Relaxed structures from a DFT study of Mn on In's site at the P core of the Lomer edge dislocation in InP (F-43m)

They can include metastable forms and reference structures, such as a clean host or a free molecule. Learned potentials proposed many of the starting structures, and made any amorphous part.

The defect in the dipole's cell (In279MnP280, net moment 4 μB), relaxed in r2SCAN:
560
Lattice="20.6708 -20.9767 -2.0937 20.6722 20.9767 2.0832 0 0 16.707" pbc="T T T"
In 20.697 -18.761 -0.005
P 22.855 -17.258 -0.006
P 18.722 -17.21 -0.005
In 21.255 -12.775 -0.007
In 25.392 -12.805 -0.008
In 17.198 -12.651 -0.006
In 13.108 -12.472 -0.019
P 27.552 -11.35 -0.008
P 23.342 -11.264 -0.007
P 19.273 -11.204 -0.006
P 11.021 -11.088 -0.002
P 15.212 -11.116 -0.012
In 8.948 -6.916 -0.001
In 13.096 -6.917 -0.004
In 17.188 -6.833 -0.004
In 21.204 -6.74 -0.006
In 25.362 -6.733 -0.008
In 29.585 -6.651 -0.008
In 33.804 -6.653 -0.009
P 11.023 -5.539 -0.003
P 6.933 -5.429 -0.002
P 15.111 -5.43 -0.004
P 19.126 -5.229 -0.005
P 23.24 -5.225 -0.007
P 27.42 -5.173 -0.01
P 35.972 -5.178 -0.009
P 31.695 -5.062 -0.009
In 9.649 -1.228 -0.003
In 12.395 -1.224 -0.003
In 1.562 -0.762 -0.002
In 5.722 -0.84 -0.002
In 16.328 -0.841 -0.005
In 20.488 -0.762 -0.007
In 24.708 -0.723 -0.012
In 34.411 -0.65 -0.006
In 38.693 -0.731 -0.012
In 29.014 -0.614 -0.002
P 20.227 -20.208 2.083
In 23.12 -15.783 2.082
In 18.997 -15.744 2.083
P 25.278 -14.313 2.082
P 21.106 -14.25 2.083
P 17.112 -14.082 2.084
In 19.293 -9.756 2.082
In 23.362 -9.76 2.081
In 27.548 -9.798 2.08
In 11.023 -9.688 2.087
In 15.21 -9.708 2.077
P 8.922 -8.322 2.087
P 13.124 -8.322 2.085
P 17.263 -8.261 2.081
P 25.451 -8.256 2.08
P 21.311 -8.221 2.082
P 29.622 -8.209 2.08
In 11.024 -4.133 2.085
In 7.059 -4.012 2.086
In 14.987 -4.012 2.084
In 18.902 -3.765 2.083
In 23.025 -3.735 2.08
In 27.272 -3.657 2.077
In 36.123 -3.665 2.08
In 31.693 -3.513 2.082
P 9.076 -2.58 2.085
P 12.97 -2.578 2.084
P 5.254 -2.273 2.087
P 16.794 -2.275 2.083
P 20.886 -2.22 2.082
P 25.056 -2.203 2.077
P 38.337 -2.206 2.077
P 29.375 -2.114 2.078
P 34.022 -2.122 2.082
In 8.507 2.012 2.086
In 13.542 2.011 2.085
In 4.208 2.185 2.088
In 17.84 2.184 2.084
In 22.023 2.215 2.084
In 37.276 2.25 2.079
In 26.119 2.255 2.08
In 29.918 2.739 2.05
In 33.461 2.757 2.075
P 11.024 3.211 2.085
P 6.458 3.611 2.087
P 15.589 3.611 2.085
P 19.863 3.717 2.084
P 23.996 3.767 2.082
P 27.821 4.077 2.072
P 35.57 4.07 2.08
P 31.684 4.47 2.075
In 8.944 8.01 2.085
In 13.104 8.009 2.084
In 17.326 8.17 2.083
In 21.463 8.2 2.081
In 25.515 8.328 2.081
In 29.585 8.537 2.087
P 11.024 9.604 2.085
P 15.166 9.625 2.084
P 19.375 9.711 2.083
P 23.44 9.775 2.082
P 27.484 9.885 2.084
In 25.526 14.149 2.082
In 17.359 14.239 2.084
In 21.514 14.237 2.083
P 19.478 15.752 2.084
P 23.589 15.753 2.083
In 20.699 -18.762 4.171
P 22.857 -17.258 4.171
P 18.724 -17.21 4.172
In 21.259 -12.773 4.171
In 25.394 -12.804 4.17
In 17.204 -12.648 4.173
In 13.126 -12.451 4.173
P 23.345 -11.262 4.17
P 27.553 -11.349 4.169
P 19.279 -11.202 4.172
P 11.021 -11.093 4.174
P 15.227 -11.101 4.173
In 8.95 -6.917 4.174
In 13.098 -6.918 4.172
In 17.185 -6.84 4.172
In 21.202 -6.741 4.17
In 25.36 -6.735 4.169
In 29.583 -6.654 4.169
In 33.805 -6.656 4.168
P 11.024 -5.54 4.173
P 6.934 -5.429 4.175
P 15.113 -5.43 4.173
P 19.122 -5.233 4.171
P 23.239 -5.224 4.169
P 27.418 -5.175 4.167
P 35.972 -5.179 4.169
P 31.695 -5.066 4.169
In 9.649 -1.23 4.172
In 12.396 -1.228 4.173
In 1.565 -0.764 4.176
In 5.723 -0.841 4.175
In 16.324 -0.843 4.172
In 20.482 -0.766 4.171
In 24.696 -0.734 4.169
In 38.696 -0.735 4.166
In 28.979 -0.648 4.169
In 34.412 -0.648 4.167
P 7.94 0.618 4.175
P 14.108 0.618 4.173
P 3.751 0.74 4.176
P 18.295 0.738 4.172
P 22.49 0.767 4.171
P 26.708 0.829 4.17
P 36.683 0.827 4.168
P 30.574 1.382 4.165
P 32.806 1.377 4.168
In 11.023 4.807 4.174
In 6.653 5.105 4.175
In 15.394 5.104 4.173
In 19.598 5.192 4.172
In 23.719 5.232 4.17
In 27.701 5.503 4.163
In 35.684 5.505 4.167
In 31.688 5.82 4.164
P 8.92 6.443 4.174
P 13.126 6.443 4.173
P 17.439 6.663 4.173
P 21.61 6.727 4.171
P 25.602 6.896 4.17
P 29.589 7.138 4.17
P 33.792 7.134 4.166
In 11.023 11.168 4.174
In 15.17 11.177 4.172
In 19.355 11.214 4.171
In 23.422 11.222 4.17
In 27.496 11.286 4.172
P 17.267 12.718 4.172
P 25.444 12.729 4.171
P 13.096 12.767 4.173
P 21.404 12.757 4.171
In 19.697 17.24 4.171
In 23.815 17.217 4.17
P 21.832 18.76 4.17
P 20.227 -20.208 6.26
In 23.12 -15.783 6.259
In 18.997 -15.744 6.26
P 25.278 -14.313 6.259
P 21.106 -14.25 6.26
P 17.112 -14.082 6.261
In 19.293 -9.755 6.262
In 23.362 -9.76 6.259
In 27.547 -9.799 6.258
In 11.023 -9.688 6.26
In 15.21 -9.707 6.268
P 8.922 -8.321 6.262
P 13.124 -8.322 6.262
P 17.263 -8.26 6.264
P 25.451 -8.256 6.259
P 21.311 -8.219 6.26
P 29.621 -8.209 6.258
In 11.024 -4.135 6.261
In 7.058 -4.012 6.263
In 14.987 -4.013 6.262
In 18.9 -3.767 6.259
In 23.021 -3.739 6.259
In 27.267 -3.664 6.258
In 36.123 -3.664 6.256
In 31.693 -3.514 6.257
P 9.077 -2.58 6.26
P 12.969 -2.579 6.261
P 5.254 -2.273 6.264
P 16.792 -2.276 6.261
P 20.883 -2.222 6.259
P 25.051 -2.207 6.259
P 38.338 -2.207 6.255
P 29.368 -2.119 6.257
P 34.021 -2.118 6.256
In 8.507 2.011 6.263
In 13.54 2.01 6.261
In 4.21 2.185 6.264
In 17.837 2.183 6.26
In 22.019 2.213 6.26
In 26.111 2.25 6.259
In 37.279 2.251 6.255
In 29.915 2.758 6.257
In 33.464 2.757 6.257
P 11.023 3.211 6.262
P 6.46 3.611 6.264
P 15.587 3.611 6.261
P 19.86 3.717 6.26
P 23.992 3.767 6.26
P 27.812 4.076 6.258
P 35.572 4.071 6.256
P 31.691 4.473 6.257
In 8.944 8.01 6.263
In 13.102 8.01 6.262
In 17.323 8.172 6.261
In 21.458 8.202 6.26
In 25.511 8.329 6.258
In 29.584 8.529 6.258
P 11.023 9.605 6.262
P 15.164 9.626 6.261
P 19.372 9.713 6.261
P 23.437 9.776 6.259
P 27.484 9.881 6.258
In 17.36 14.238 6.261
In 21.515 14.236 6.26
In 25.525 14.15 6.258
P 19.478 15.752 6.26
P 23.588 15.754 6.259
In 20.697 -18.761 8.348
P 22.855 -17.259 8.348
P 18.722 -17.21 8.348
In 21.255 -12.775 8.349
In 25.392 -12.805 8.348
P 27.551 -11.35 8.347
P 23.342 -11.264 8.348
P 11.021 -11.088 8.35
In 13.096 -6.917 8.35
In 17.188 -6.833 8.35
In 21.203 -6.74 8.349
In 25.36 -6.735 8.348
In 29.583 -6.654 8.346
In 33.805 -6.655 8.345
P 19.125 -5.228 8.349
P 23.239 -5.224 8.349
P 27.418 -5.175 8.349
P 35.972 -5.179 8.344
P 31.695 -5.066 8.345
In 16.323 -0.842 8.349
In 20.482 -0.767 8.348
In 24.696 -0.734 8.349
In 38.696 -0.735 8.344
In 28.979 -0.648 8.346
In 34.412 -0.648 8.345
P 14.107 0.617 8.35
P 18.295 0.738 8.348
P 22.49 0.767 8.347
P 26.708 0.829 8.348
P 36.683 0.827 8.343
P 30.573 1.382 8.349
P 32.806 1.377 8.346
In 19.598 5.192 8.349
In 23.719 5.232 8.349
In 35.684 5.505 8.346
P 17.439 6.663 8.349
P 21.61 6.727 8.348
P 25.602 6.896 8.347
P 29.588 7.138 8.345
P 33.792 7.134 8.347
In 23.422 11.223 8.348
In 27.496 11.287 8.345
P 25.444 12.729 8.346
P 21.404 12.758 8.349
In 19.698 17.238 8.348
In 23.816 17.216 8.348
P 21.833 18.759 8.348
In 17.198 -12.651 8.351
In 13.108 -12.472 8.366
P 19.273 -11.204 8.35
P 15.211 -11.116 8.358
In 8.948 -6.916 8.35
P 11.023 -5.538 8.35
P 6.933 -5.428 8.351
P 15.111 -5.429 8.351
In 9.648 -1.233 8.35
In 12.397 -1.231 8.35
In 1.565 -0.764 8.353
In 5.723 -0.841 8.352
P 7.941 0.617 8.352
P 3.752 0.74 8.353
In 11.023 4.807 8.351
In 6.653 5.104 8.352
In 15.394 5.104 8.35
In 27.7 5.503 8.352
In 31.688 5.82 8.351
P 8.92 6.443 8.351
P 13.126 6.443 8.351
In 11.023 11.167 8.351
In 15.17 11.176 8.351
In 19.356 11.214 8.35
P 17.267 12.717 8.35
P 13.096 12.766 8.351
P 20.223 -20.207 10.436
In 23.113 -15.784 10.437
In 18.986 -15.746 10.438
P 21.097 -14.252 10.437
P 25.273 -14.315 10.436
P 17.098 -14.086 10.439
In 19.292 -9.755 10.438
In 23.362 -9.76 10.436
In 27.548 -9.798 10.435
In 11.02 -9.686 10.439
In 15.212 -9.7 10.438
P 8.919 -8.319 10.439
P 13.122 -8.321 10.438
P 17.265 -8.256 10.438
P 25.451 -8.256 10.436
P 21.311 -8.22 10.437
P 29.622 -8.209 10.435
In 11.024 -4.134 10.439
In 7.058 -4.012 10.44
In 14.987 -4.011 10.439
In 18.903 -3.763 10.438
In 23.025 -3.734 10.438
In 27.272 -3.657 10.438
In 36.123 -3.665 10.432
In 31.693 -3.513 10.432
P 9.076 -2.58 10.44
P 12.969 -2.578 10.44
P 5.254 -2.273 10.441
P 16.793 -2.274 10.438
P 20.886 -2.219 10.439
P 25.056 -2.202 10.44
P 38.337 -2.206 10.434
P 29.375 -2.114 10.436
P 34.022 -2.122 10.431
In 8.507 2.011 10.44
In 13.542 2.01 10.438
In 4.209 2.185 10.441
In 17.84 2.184 10.437
In 22.023 2.215 10.435
In 37.275 2.25 10.432
In 26.119 2.255 10.438
In 33.46 2.757 10.439
P 11.024 3.211 10.439
P 6.459 3.611 10.44
P 15.589 3.61 10.438
P 19.863 3.717 10.437
P 23.996 3.767 10.437
P 27.821 4.077 10.443
P 35.569 4.07 10.433
P 31.684 4.47 10.44
In 8.943 8.01 10.44
In 13.103 8.009 10.44
In 17.326 8.17 10.439
In 21.463 8.2 10.439
In 25.515 8.329 10.436
In 29.585 8.537 10.428
P 11.023 9.604 10.44
P 15.166 9.625 10.439
P 19.375 9.711 10.439
P 23.439 9.776 10.436
P 27.483 9.886 10.432
In 25.526 14.15 10.435
In 17.36 14.239 10.438
In 21.515 14.237 10.437
P 19.478 15.753 10.438
P 23.589 15.754 10.436
In 29.918 2.739 10.464
In 20.67 -18.758 12.525
P 22.838 -17.26 12.524
P 18.684 -17.211 12.525
In 21.255 -12.775 12.525
In 25.392 -12.805 12.524
In 17.199 -12.65 12.526
In 13.118 -12.453 12.527
P 27.552 -11.35 12.523
P 23.341 -11.265 12.524
P 19.274 -11.204 12.526
P 11.018 -11.087 12.527
P 15.22 -11.105 12.526
In 8.948 -6.916 12.528
In 13.096 -6.917 12.527
In 17.187 -6.833 12.526
In 21.203 -6.74 12.525
In 25.362 -6.733 12.524
In 29.585 -6.651 12.523
In 33.804 -6.653 12.522
P 11.022 -5.538 12.528
P 6.933 -5.429 12.528
P 15.111 -5.429 12.527
P 19.125 -5.229 12.526
P 23.24 -5.225 12.525
P 27.42 -5.173 12.526
P 35.972 -5.178 12.521
P 31.695 -5.062 12.523
In 9.648 -1.231 12.529
In 12.396 -1.227 12.529
In 1.562 -0.762 12.531
In 5.722 -0.84 12.53
In 16.327 -0.841 12.527
In 20.489 -0.761 12.528
In 24.708 -0.723 12.53
In 38.693 -0.731 12.523
In 29.014 -0.615 12.517
In 34.411 -0.65 12.519
P 7.94 0.617 12.528
P 14.11 0.617 12.526
P 3.749 0.74 12.529
P 18.3 0.739 12.524
P 22.501 0.768 12.522
P 26.723 0.83 12.521
P 36.677 0.827 12.519
P 32.797 1.36 12.512
In 11.024 4.806 12.529
In 6.65 5.104 12.529
In 15.399 5.102 12.528
In 19.607 5.189 12.529
In 23.733 5.231 12.53
In 27.706 5.499 12.545
In 35.671 5.499 12.525
P 8.919 6.442 12.528
P 13.129 6.441 12.528
P 17.446 6.66 12.527
P 21.62 6.723 12.527
P 25.61 6.898 12.525
P 33.757 7.104 12.541
P 29.581 7.154 12.517
In 11.023 11.168 12.528
In 15.17 11.177 12.527
In 19.356 11.215 12.526
In 23.422 11.224 12.524
In 27.496 11.286 12.522
P 17.267 12.718 12.526
P 25.444 12.729 12.523
P 13.096 12.767 12.528
P 21.403 12.758 12.525
In 19.697 17.24 12.526
In 23.816 17.216 12.525
P 21.832 18.76 12.526
P 30.573 1.428 12.583
In 31.647 5.786 12.555
P 20.223 -20.207 14.614
In 23.113 -15.784 14.611
In 18.986 -15.746 14.612
P 21.097 -14.252 14.612
P 25.273 -14.315 14.611
P 17.098 -14.086 14.612
In 19.292 -9.755 14.614
In 23.362 -9.76 14.612
In 27.548 -9.798 14.611
In 11.02 -9.686 14.616
In 15.212 -9.7 14.614
P 8.92 -8.319 14.617
P 13.122 -8.321 14.615
P 17.265 -8.256 14.614
P 25.451 -8.257 14.612
P 21.311 -8.22 14.613
P 29.622 -8.208 14.611
In 11.024 -4.133 14.617
In 7.058 -4.012 14.617
In 14.986 -4.012 14.615
In 18.903 -3.763 14.614
In 23.026 -3.736 14.613
In 27.28 -3.65 14.611
In 36.12 -3.663 14.61
In 31.686 -3.505 14.611
P 9.076 -2.581 14.617
P 12.97 -2.578 14.617
P 5.253 -2.274 14.618
P 16.794 -2.275 14.614
P 20.887 -2.22 14.614
P 25.057 -2.205 14.612
P 38.337 -2.207 14.609
P 29.375 -2.102 14.611
P 34.021 -2.119 14.61
In 8.504 2.012 14.617
In 13.552 2.011 14.615
In 4.197 2.186 14.618
In 17.866 2.186 14.614
In 22.084 2.219 14.613
In 26.257 2.291 14.612
In 37.218 2.264 14.609
Mn 29.903 2.648 14.61
In 33.363 2.741 14.611
P 11.026 3.21 14.616
P 6.452 3.61 14.617
P 15.605 3.609 14.615
P 19.902 3.713 14.614
P 24.08 3.767 14.613
P 28.036 4.08 14.611
P 35.481 4.07 14.61
P 31.467 4.37 14.611
In 8.944 8.01 14.616
In 13.104 8.009 14.616
In 17.326 8.17 14.615
In 21.462 8.201 14.613
In 25.511 8.331 14.612
In 29.582 8.534 14.611
P 11.024 9.604 14.616
P 15.166 9.625 14.615
P 19.374 9.712 14.614
P 23.437 9.778 14.612
P 27.482 9.886 14.612
In 25.526 14.149 14.612
In 17.359 14.239 14.615
In 21.514 14.237 14.614
P 19.478 15.752 14.614
P 23.589 15.753 14.613
P 30.575 1.429 16.639
P 7.939 0.618 16.705
P 14.111 0.618 16.704
P 3.749 0.74 16.707
P 18.301 0.739 16.703
P 22.5 0.768 16.704
P 26.723 0.831 16.704
P 36.677 0.827 16.699
P 32.798 1.361 16.71
In 11.024 4.807 16.703
In 6.65 5.104 16.705
In 15.399 5.103 16.702
In 19.608 5.19 16.699
In 23.734 5.231 16.697
In 27.707 5.499 16.677
In 35.672 5.499 16.694
In 31.649 5.786 16.667
P 8.919 6.442 16.704
P 13.13 6.441 16.703
P 17.446 6.66 16.702
P 21.621 6.723 16.7
P 25.611 6.898 16.699
P 33.759 7.105 16.68
P 29.582 7.154 16.706
In 11.023 11.168 16.704
In 15.17 11.177 16.703
In 19.356 11.215 16.702
In 23.422 11.224 16.701
In 27.496 11.286 16.701
P 17.267 12.718 16.703
P 25.444 12.729 16.701
P 13.096 12.767 16.704
P 21.403 12.758 16.702
In 19.697 17.239 16.702
In 23.816 17.216 16.701
P 21.832 18.759 16.702
